Q: What does PBEsol give for the (001) facet of PdNiGe (No. 129) (12.4 Å thick film)?
A: The work function is 4.44 eV.

Task: estimate the PBEsol result for the (010) facet of W₂Si₃Ge (No. 38) (4.6 Å thick film).
Answer: work function 4.67 eV

Task: estimate the PBEsol result for the (110) facet of Ta₂NbRu₃ (No. 123) (4.3 Å thick film).
Answer: work function 4.47 eV

Task: estimate the PBE result for the (11-20) facet of Co₂Ni₃Cu₂ (No. 160) (6.2 Å thick film).
Answer: work function 4.46 eV

Q: What does PBE give for the (100) facet of ZrTa₅C₆ (No. 12) (4.8 Å thick film)?
A: The work function is 4.17 eV.

Task: estimate the PBE result for the (010) facet of PdAuSn₈ (No. 21) (5.8 Å thick film).
Answer: work function 4.02 eV

Q: What does PBEsol give for the (100) facet of PdSeS (No. 29) (11.4 Å thick film)?
A: The work function is 5.14 eV.

Task: estimate the r2SCAN result for the (11-20) facet of VSiC₂ (No. 156) (6.3 Å thick film).
Answer: work function 4.37 eV